Calculations on manganese iron indium oxide (MnFeIn2O6) in Pmmn with r2SCAN+U yield a volume of 12 Å³/atom.
Calculations on lanthanum chromium nitride (La3Cr2N6) in I4/mmm with DFT (r2SCAN) yield a volume of 13 Å³/atom.